Calculated properties

According to MS1, Bi_Ta (site 2 of 2) in Ta3W4Mo (No. 123) (substitution level 1/12) has a density of states within about 0.4 eV of the Fermi level of 0.569 states/eV per atom.
According to rVV10, As_Se (site 3 of 3) in In4Se3S (No. 186) (substitution level 1/18) has a calculated gap between filled and empty levels of 0.000 eV.
At the AM05 level, Hf substituting for Pd in kotulskite (PdTe) (P63/mmc) (1 in 16) shows a density of states within about 0.4 eV of the Fermi level of 0.553 states/eV per atom.
According to DFT-HSE06, the (010) facet of Ge2STe (No. 11) (4.0 Å slab) has a calculated band gap of 1.03 eV.
At the DFT-r2SCAN level, Ta4VSi (No. 38) shows a density of states within about 0.4 eV of the Fermi level of 0.831 states/eV per atom and an energy of mixing from V5Si and Ta5Si in the Cmmm structure of 20.81 meV/atom.
At the HSE12 level, Co2Pt3Ni4 (No. 12) shows a density of states within about 0.4 eV of the Fermi level of 0.280 states/eV per atom, a spin polarisation near the Fermi level of -28.16 % and a largest spin moment on one atom of 2.564 μB.
According to SCAN0, CsRbAg2ZrTe4 (P2) has a calculated widest gap near the Fermi level of 3.059 eV and a calculated gap between filled and empty levels of 3.059 eV.
At the PBEsol+SOC level, MnTe4 (No. 124) (remark: not the ground state) shows a density of states within about 0.4 eV of the Fermi level of 0.629 states/eV per atom, a largest spin moment on one atom of 2.960 μB and a largest orbital moment on one atom, in size of 0.043 μB.